Q: What does HSE06 give for a Fe_i center in cubic cadmium(II) sulfide (F-43m)?
A: The r_min(Fe–S), charge state q = +2 is 2.40 Å and the r_min(Fe–S), charge state q = +1 is 2.28 Å.